harmonic transition-state theory on r²SCAN+rVV10//rev-vdW-DF2 run on *NH2 + *O → *NH + *OH on Ir(111) (remark: the same calculation in rev-vdW-DF2 missed its lab check on barriers) finished: log10 of the forward rate constant in s⁻¹ (200 °C, per site at unit coverages) = 2.2, log10 of the forward rate constant in s⁻¹ (300 °C, per site at unit coverages) = 4.1, log10 of the forward rate constant in s⁻¹ (400 °C, per site at unit coverages) = 5.4, log10 of the backward rate constant in s⁻¹ (300 °C, per site at unit coverages) = 3.9
PBEsol on r²SCAN geometries run on vanadium nitride [#187], Al interstitial defect (remark: not checked against measurements; a structure wasn't relaxed in its final electronic state) finished: solution energy (against bulk Al) = 8.66 eV
scalar-relativistic r²SCAN run on an isolated pair of neutral Ni and Sn atoms, lowest electronic state found, spin-unrestricted finished: net number of unpaired spins (1.3 Å apart) = 2, net number of unpaired spins (1.4 Å apart) = 2, net number of unpaired spins (1.5 Å apart) = 0.00, net number of unpaired spins (1.6 Å apart) = 0.00, net number of unpaired spins (1.8 Å apart) = 0.00, net number of unpaired spins (2 Å apart) = 0.00
r²SCAN-D4//ωB97X-D3(BJ) run on gas-phase dissociation Zr(NEtMe)3 → Zr(NEtMe)2 + NEtMe (remark: not checked against measurements; a ground state's spin is unsure) finished: bond dissociation energy at 0 K = 3.65 eV